CrB(010) with a Mo2GaC(10-12) overlayer / r2SCAN+rVV10 / work of separation 4.69 J/m² / shortest distance across 1.89 Å / contact potential -0.13 eV
Pnma K2SO4(100) on F-43m AlAs(110) / r2SCAN+rVV10 / work of separation 0.51 J/m² / shortest distance across 1.83 Å / interface dipole -2.27 eV